Simulation summary

compound, method, remark, result
dissociation of adsorbed CH₂N into HCN* and H* on Si-terminated TaSi₂(10-12), harmonic transition-state theory on rev-vdW-DF2, this method missed its lab check on barriers; the surface itself rearranges, "log10(k1/s⁻¹), forward step, T = 200 °C -0.9; log10(k1/s⁻¹), forward step, T = 300 °C 1.6; log10(k1/s⁻¹), forward step, T = 400 °C 3.3; log10 of the reverse rate coefficient in s⁻¹ per surface site at 300 °C, for unit coverages of the reacting species 3.4"
reaction C6H6* → cyclo[CCHCHCHCHCH]* + H* on Si-terminated Mo3Si(110), harmonic transition-state theory on RPBE//rev-vdW-DF2, "the reactant is unbound in this method, so this means little", "log10(k1/s⁻¹), forward step, T = 200 °C 2.4; log10(k1/s⁻¹), forward step, T = 300 °C 4.1; log10(k1/s⁻¹), forward step, T = 400 °C 5.3"